We ran transition-state theory on r2SCAN+rVV10 (no better than guessing on published processes) on the initial uptake of RuO4 after the inhibitor trichloro(propyl)silane (100 Pa; a full layer wherever it stays) on bare Cu(111) versus methylated amorphous SiO2 (a model of SiOCH), with 2.8 Si-CH3 and 1.4 OH per nm² (precursor at 10 Pa) (remark: this method missed its lab check on sticking probabilities; first steps on ideal surfaces, not a film's selectivity; one patch of a glass that a learned potential made; the slab may have a lower form; this approach missed its lab check on selectivity; uptake on Cu(111) is rough; uptake on SiOCH may be too low) and found that its log10 of the Cu(111)/SiOCH uptake rate ratio at 150 °C is 12.9 and its log10 of the Cu(111)/SiOCH uptake rate ratio at 250 °C is 10.7.